First-principles data

Compound & Case & Method & Remark & Result \\
\hline
amorphous Si3N4 with 4.3 NH2 and 4.3 NH per nm² & reaction [C2H3O2]* + Hf(OiPr)4 → OiPr* + [C2H3O2]Hf(OiPr)3 (Hf(OiPr)4 = tetraisopropoxohafnium) at a full inhibitor layer of acetic acid (bound by AcOH + NH2* → C2H3O2* + NH3; 4.3 per nm²), less one molecule per cell,, 1.16 nm² cell, gas at 10 Pa & transition-state theory on ωB97M-V//r²SCAN+rVV10 & not checked against measurements; crowded by its periodic images; from a constrained structure, not a true saddle; its edge-sharing tetrahedra may be unusually reactive; one patch of a glass that a learned potential made; the slab has a lower form; with estimated vibrations & log10 of the rate constant of the reaction from the adsorbed state in s⁻¹ (250 °C) -5.9 \\
amorphous Al$_{2}$O$_{3}$ with 7.2 OH/nm² & reaction Mo(CO)6 → Mo(CO)5* + CO at a full inhibitor layer of butanoic acid (bound by nPrCOOH + OH* → C4H7O2* + H2O; 4.5 per nm²), 1.11 nm² slab cell, gas phase at 10 Pa & transition-state theory on ωB97M-V//r²SCAN+rVV10 & not checked against measurements; a surface atom is drawn up, over an unknown barrier; from a constrained structure, not a true saddle; one patch of a glass that a learned potential made; the slab has a lower form; with estimated vibrations & log10 of the rate constant of the reaction from the adsorbed state in s⁻¹ (250 °C) -35.9 \\
Cu(110) (clean surface) & reaction Hf(NMe2)4 → C8H23HfN4* + H* (by C-H scission; Hf(NMe2)4 = tetrakis(dimethylamido)hafnium) at a full inhibitor layer of butanethiol (bound by BuSH → C4H9S* + ½ H2; 5.6 per nm²), 1.08 nm² slab cell, gas phase at 10 Pa & transition-state theory on rev-vdW-DF2//r²SCAN+rVV10 & not checked against measurements; a surface atom is drawn up, over an unknown barrier; from a constrained structure, not a true saddle; the inhibitors move aside, over an unknown barrier; with estimated vibrations & log10 of the rate constant of the reaction from the adsorbed state in s⁻¹ (250 °C) -24.8 \\
dimerized Si(100)-(2×1) surface saturated with one H atom per dimer atom & reaction Si-H* + Hf(MeCp)2Me(OMe) → Si-Me* + HfH(MeCp)2(OMe) (Hf(MeCp)2Me(OMe) = methoxo(methyl)bis(methylcyclopentadienyl)hafnium), 1.18 nm² slab cell, gas phase at 10 Pa & transition-state theory on HSE06-D3(BJ)//r²SCAN+rVV10 & r2SCAN+rVV10 missed its lab check on sticking probabilities; with estimated vibrations & log10 of the rate constant of the reaction from the adsorbed state in s⁻¹ (250 °C) -1.1 \\
bare TiN(100) surface & reaction [C5H7O2]* + Ru(EtCp)(dmpd) → dmpd* + [C5H7O2]Ru(EtCp)* (Ru(EtCp)(dmpd) = (2,4-dimethylpentadienyl)(ethylcyclopentadienyl)ruthenium) at a full inhibitor layer of acetylacetone (enol) (bound by Hacac → C5H7O2* + ½ H2; 3.4 per nm²), less one molecule per cell,, 1.78 nm² slab cell, gas phase at 10 Pa & transition-state theory on optB88-vdW//r²SCAN+rVV10 & not checked against measurements; a structure isn't fully relaxed; from a constrained structure, not a true saddle; its electronic state is in doubt; with estimated vibrations & log10 of the rate constant of the reaction from the adsorbed state in s⁻¹ (250 °C) -36.7 \\
amorphous HfO$_{2}$ with 6.7 OH/nm² & reaction [C2H5O]* + HfCp(NMe2)3 → NMe2* + [C2H5O]Hf(C5H5)(NMe2)2 (HfCp(NMe2)3 = (cyclopentadienyl)tris(dimethylamido)hafnium) at a full inhibitor layer of ethanol (bound by EtOH + OH* → C2H5O* + H2O; 5.9 per nm²), less one molecule per cell,, 1.19 nm² slab cell, gas phase at 10 Pa & transition-state theory on rev-vdW-DF2//r²SCAN+rVV10 & not checked against measurements; a higher saddle may lie on the way; from a constrained structure, not a true saddle; one patch of a glass that a learned potential made; the constraint may raise the top; with estimated vibrations & log10 of the rate constant of the reaction from the adsorbed state in s⁻¹ (250 °C) -22.3 \\
hydroxylated monoclinic ZrO$_{2}$($\bar{1}$11) facet bearing 4.5 bridging OH groups per square nanometer & reaction O-H* + Ru(tmm)(CO)3 → O-Ru(CO)3(tmm·H)* (Ru(tmm)(CO)3 = tricarbonyl(trimethylenemethane)ruthenium) at a full inhibitor layer of butanethiol (bound by BuSH + OH* → C4H9S* + H2O; 3.0 per nm²), less one molecule per cell,, 1.33 nm² slab cell, gas phase at 10 Pa & transition-state theory on optB88-vdW//r²SCAN+rVV10 & not checked against measurements; an unconfirmed saddle; with estimated vibrations & log10 of the rate constant of the reaction from the adsorbed state in s⁻¹ (250 °C) -1.3 \\
Ru(0001) (clean surface) & reaction RuO4 → RuO4* (between the inhibitors) at a full inhibitor layer of CF3COOH (bound by CF3COOH → C2O2F3* + ½ H2; 6.3 per nm²), 1.57 nm² slab cell, gas phase at 10 Pa & transition-state theory on rev-vdW-DF2//r²SCAN+rVV10 & not checked against measurements; from a constrained structure, not a true saddle; the inhibitors move aside, over an unknown barrier; the top may be a constrained point on the way into the layer; with estimated vibrations & log10 of the rate constant of the reaction from the adsorbed state in s⁻¹ (250 °C) -18.6 \\
α-cristobalite SiO$_{2}$(101) slab terminated with chlorine at 4.9 atoms/nm² & reaction SiMe3(NMe2) → SiMe3* + NMe2* (opening one of the surface's Si-O bonds; SiMe3(NMe2) = (dimethylamino)trimethylsilane), 1.63 nm² slab cell, gas phase at 10 Pa & transition-state theory on HSE06-D3(BJ)//r²SCAN+rVV10 & r2SCAN+rVV10 missed its lab check on sticking probabilities; with estimated vibrations & log10 of the rate constant of the reaction from the adsorbed state in s⁻¹ (250 °C) -18.9 \\
Mo native oxide, modeled as a-MoO$_{3}$ with 4.1 OH/nm² & reaction O-H* + MoO2Cl2 → O-MoOCl2(OH)*, 1.46 nm² slab cell, gas phase at 10 Pa & transition-state theory on optB88-vdW//r²SCAN+rVV10 & r2SCAN+rVV10 missed its lab check on sticking probabilities; an approximate top, which may be no true saddle; one patch of a glass that a learned potential made; with estimated vibrations & log10 of the rate constant of the reaction from the adsorbed state in s⁻¹ (250 °C) 7.8 \\
Mo(110) (clean surface) & reaction MoCl5 → MoCl5* (between the inhibitors) at a full inhibitor layer of butanethiol (bound by BuSH → C4H9S* + ½ H2; 5.9 per nm²), 1.54 nm² slab cell, gas phase at 10 Pa & transition-state theory on rev-vdW-DF2//r²SCAN+rVV10 & not checked against measurements; each molecule is taken to wait as the bound ion; from a constrained structure, not a true saddle; the adsorbed precursor is ionized, so this holds only at about one per cell; the inhibitors move aside, over an unknown barrier; the top may be a constrained point on the way into the layer; with estimated vibrations & log10 of the rate constant of the reaction from the adsorbed state in s⁻¹ (400 °C) -10.5 \\
amorphous TiO$_{2}$ with 4.1 OH/nm² & reaction [C4H12NSi]* + Ru(tmm)(CO)3 → [C4H12NSi]Ru(tmm)(CO)2* + CO (Ru(tmm)(CO)3 = tricarbonyl(trimethylenemethane)ruthenium) at a full inhibitor layer of bis(dimethylamino)dimethylsilane (bound by SiMe2(NMe2)2 + H* → SiC4H12N* + C2H7N; 2.0 per nm²), less one molecule per cell,, 1.46 nm² slab cell, gas phase at 10 Pa & transition-state theory on HSE06-D3(BJ)//r²SCAN+rVV10 & not checked against measurements; an unconfirmed saddle; one patch of a glass that a learned potential made; with estimated vibrations & log10 of the rate constant of the reaction from the adsorbed state in s⁻¹ (250 °C) -8.8 \\